Computed values

r2SCAN + SOC gives C<sub>12</sub>H<sub>8</sub>FeN<sub>10</sub> in C2/m, #12 an intrinsic carrier concentration n<sub>i</sub> at T = 900 K of 5.5e+16 cm^-3. DFT-r2SCAN gives intermetallic ScNiGa<sub>2</sub> in Cmcm, #63 an avg. on-site spring constant k of Sc of 106 N/m, an avg. on-site spring constant k of Ni of 133 N/m and an avg. on-site spring constant k of Ga of 126 N/m. DFT-r2SCAN predicts that La<sub>5</sub>B<sub>4</sub>N<sub>9</sub> in Pbcm, #57 (at 600 K) has a phonon thermal conductivity along the a axis of 1.1 W/mK, a lattice thermal conductivity along the b axis of 1.2 W/mK and a κ<sub>ph</sub> ∥ c of 1.3 W/mK. HSE06 + SOC predicts that electron carriers in epsilon-Ag<sub>2</sub>V<sub>4</sub>O<sub>11</sub> in C2/m, #12 has a Seebeck coefficient at 900 K and a carrier concentration of 1e+18 cm⁻³ of -718 μV/K, a Seebeck coefficient at 900 K and a carrier concentration of 1e+19 cm⁻³ of -520 μV/K, a Seebeck coefficient at 900 K and a carrier concentration of 1e+20 cm⁻³ of -321 μV/K and a Seebeck coefficient at 900 K and a carrier concentration of 1e+21 cm⁻³ of -119 μV/K. r2SCAN+U gives KCrV2O7 in P2/c (at 300 K) a phonon thermal conductivity along the a axis of 1.3 W/mK, a lattice thermal conductivity along the b axis of 4.7 W/mK and a κ<sub>ph</sub> ∥ c of 6.0 W/mK. DFT-r2SCAN predicts that BaMg<sub>2</sub>Si<sub>2</sub> (barium magnesium silicide) in I4/mmm, #139 has a ρ (I ∥ a) at room temperature of 59 μΩ-cm and a resistivity ρ<sub>c</sub> at room temperature of 81 μΩ-cm. r2SCAN + SOC gives electron carriers in CuHgInTe<sub>3</sub> (copper mercury indium telluride) in Cm, #8 (remark: The undoped crystal's own electrons and holes change the coefficient by 10 μV/K or more up to 10¹⁸ per cm³ at 300 K, up to 10¹⁸ at 600 K and up to 10¹⁹ at 900 K, and the second set's often at heavier doping and lower temperature too. Those values hang on the gap, and on giving electrons and holes the same relaxation time. r2SCAN usually makes a gap too narrow. HSE06 gives these bands a gap of 0.34 eV) a maximum power factor per unit relaxation time (PF/τ) at room temperature of 3.8 ×10¹⁰ W/(m K² s), a maximum power factor per unit relaxation time (PF/τ) at 600 K of 16 ×10¹⁰ W/(m K² s) and a maximum power factor per unit relaxation time (PF/τ) at 900 K of 33 ×10¹⁰ W/(m K² s). DFT-r2SCAN predicts that Y<sub>3</sub>RuO<sub>7</sub> (yttrium ruthenium oxide) in Amm2, #38 has a V/N of 13 Å3/atom. DFT-r2SCAN gives YNi2Si2 in I4/mmm a plasma frequency along the a axis of 4.6 eV and an ω<sub>p</sub> (E ∥ c) of 5.9 eV. r2SCAN + SOC gives Zn7P10 in Fdd2 an intrinsic carrier concentration n<sub>i</sub> at T = 900 K of 7e+15 cm^-3. r2SCAN+rVV10 and r2SCAN gives Sr<sub>4</sub>BiPO in I4mm, #107 a longitudinal e<sub>max</sub> of 0.49 C m⁻², a max. longitudinal piezo coefficient d of 7.4 pC/N, a maximum piezoelectric strain constant in shear of 8.0 pC/N, an unsigned hydrostatic piezo coefficient d<sub>h</sub> of 3.2 pC/N, a highest longitudinal piezoelectric coefficient g of 59.4 mV m/N and a highest thickness coupling coefficient k_t² of 2.5 %. r2SCAN+rVV10 gives α-HfNBr (remark: without LO-TO splitting) a maximum zone-center phonon frequency (no LO-TO splitting) of 690 cm⁻¹. DFT-r2SCAN predicts that the Sb 3d core level of orthorhombic Sb2Se3 in Pnma (reference: antimony, in space group 166) has a BE relative to the VBM of 528.48 eV, a shift in binding energy of 0.28 eV, an initial-state contribution to the core-level shift of -0.27 eV and a relaxation contribution to the binding energy shift of 0.55 eV. DFT-r2SCAN gives LiSrP in P63/mmc a frequency of the most intense Raman mode of 162 cm⁻¹, a Raman peak area percent (strongest line) of 57, an absolute Raman scattering efficiency of the strongest line of 250 ×10⁻⁹ per cm per sr, a total Raman scattering efficiency of 430 ×10⁻⁹ per cm per sr and an average electronic contribution to the dielectric constant of 6.96. r2SCAN+rVV10 predicts that SrYAgTe2Se in Cmcm (at 300 K) has a lattice component of thermal conductivity (κ<sub>l</sub>) of 1.5 W/mK, a κ<sub>lat</sub> without phonon-isotope scattering of 1.5 W/mK, a phonon thermal conductivity for a grain size of 100 nm of 1.1 W/mK, a thermal diffusivity of the lattice of 1.1 mm²/s, a volumetric heat capacity at constant volume of 1.42 MJ/(m³ K) and a heat-capacity-weighted anharmonic linewidth-to-frequency ratio in percent of 2.4. r2SCAN+U and HSE06 predicts that Ce(CO3)F in P-62c (remark: signs depend on the cell's orientation) has a piezoelectric tensor component e<sub>11</sub> of -0.63 C m⁻².